Calculated properties

Compound  System  Method  Remark  Ground-state-site segregation energy from an interstitial site in bulk NiSi (negative if energetically favourable) [eV]
interstitial N at the coincidence interface of Pnma NiSi(010) with Ta-terminated WC-type TaN(0001)  1 solute per 1.42 nm², 5:19 surface unit cell match, twist angle 7.4°, TaN strain 3.5% and -3%  RPBE  not checked against measurements; an idealized interface, with no sites tried inside the TaN  -2.93